Ir3H8 (#221) by DFT (r2SCAN) -> magnetization M 0.00 Bohr magnetons per atom